DFT results

At the HSE level, the (110) surface of Sc5Pd4Zn (P4/mmm) (6.9 Å film) shows a calculated bandgap energy of 0.00 eV. According to HISS, a (100)-oriented TbRu2P2 surface (I4/mmm, No. 139) (4.0 Å thick) (remark: doubtful) has a calculated bandgap energy of 0.00 eV. According to HSE, ScBiO3 (P21/c) has a calculated bandgap energy of 3.96 eV. According to HSE, a (0001)-oriented Mg4Rh2Ag3 surface (P-3m1, No. 164) (8.4 Å thick) has a calculated bandgap energy of 0.00 eV. According to PBEsol+D3(BJ), ordered HgS0.5Se0.5 (I-42d, No. 122) has a calculated bandgap energy of 0.00 eV. According to HISS, a (110)-oriented ScPd5Zn4 surface (P4/mmm, No. 123) (9.0 Å thick) has a calculated bandgap energy of 0.00 eV. According to HSEsol, Fr2TaCl6 (Fm-3m, No. 225) has a calculated bandgap energy of 0.00 eV. According to N12, Sc2SbBi (Pbcm, No. 57) has a calculated bandgap energy of 0.00 eV. According to HSE, a (010)-oriented La2Cu2O5 surface (Pbam, No. 55) (20.8 Å thick) has a calculated bandgap energy of 0.00 eV. According to GGA-PBEsol, Pd2PtF9 (P321) has a calculated bandgap energy of 0.00 eV. At the GGA-PBEsol level, RbTeS2 (P1, No. 1) shows a calculated bandgap energy of 1.21 eV. At the HSE level, orthorhombic CsO4I shows a calculated bandgap energy of 4.82 eV. At the r²SCAN+SOC level, NbAuSe2 (P6_3/mmc, No. 194) shows a calculated bandgap energy of 0.00 eV. At the HISS level, RuAl6Si2 (P-62m) shows a calculated bandgap energy of 0.00 eV. At the PBEsol+DMFT level, a (100)-oriented Ni2AuZn surface (Pmmn, No. 59) (8.5 Å thick) shows a calculated bandgap energy of 0.00 eV. At the HSE03 level, a (010)-oriented LaCo2Ga5 surface (Immm, No. 71) (17.1 Å thick) shows a calculated bandgap energy of 0.00 eV. According to r²SCAN, a (001)-oriented Zr4NbC4 surface (I4/m, No. 87) (7.0 Å thick) has a calculated bandgap energy of 0.00 eV. According to r²SCAN, a film, in (100) orientation, of Ta2NbAl2 (approximately 14 Å thick, indexed in the ordered unit cell, with Ga on the outermost Al sites) has a calculated bandgap energy of 0.00 eV. At the r²SCAN+D3(BJ)+SOC level, a (010)-oriented InGeTe3 surface (P2_1/m, No. 11) (4.2 Å thick) shows a calculated bandgap energy of 0.00 eV. At the HSE level, the (100) surface of Nb2Te3 (C2/m) (12.4 Å film) shows a calculated bandgap energy of 0.00 eV. According to HSE, Ba5Mg4In4 (C2/m, No. 12) has a calculated bandgap energy of 0.00 eV. According to HSE, a film, in (0001) orientation, of Ir4Co (~11 Å slab cut parallel to {111} of the cubic parent structure, with Pt occupying the outermost Ir sites) has a calculated bandgap energy of 0.00 eV. At the HSE level, a (110)-oriented InSn2Se4 surface (I-42d, No. 122) (7.0 Å thick) shows a calculated bandgap energy of 0.00 eV. According to r²SCAN, a (10-10)-oriented TiAl2 surface (P6_3/mmc, No. 194) (4.4 Å thick) has a calculated bandgap energy of 0.00 eV. According to HSEsol, 1T-VSe2 has a calculated bandgap energy of 0.00 eV. At the HSE level, a (110)-oriented BaCaHgBi2 surface (Cmc2_1, No. 36) (9.4 Å thick) shows a calculated bandgap energy of 0.95 eV. At the HSE level, the (001) surface of KGaH2 (Cmcm) (18.0 Å film) (remark: doubtful: the gap is so narrow that the bands may be crossed or inverted) shows a calculated bandgap energy of 0.07 eV. According to r²SCAN+D3(BJ)-ATM, a 2D form of NbOBr2 (C2, No. 5) (layer count 1) has a calculated bandgap energy of 1.14 eV. At the HISS level, a (11-20)-oriented La2PtPd surface (R-3m, No. 166) (6.3 Å thick) shows a calculated bandgap energy of 0.00 eV. According to r²SCAN, Mg4ZnCd5Se8Te2 (Cm, No. 8) has a calculated bandgap energy of 1.18 eV. At the HSE level, a (0001)-oriented La2Pd6B surface (P-3m1, No. 164) (10.6 Å thick) shows a calculated bandgap energy of 0.00 eV. According to PBEsol+SOC, HfZrCoSi2 (I-4m2) has a calculated bandgap energy of 0.00 eV.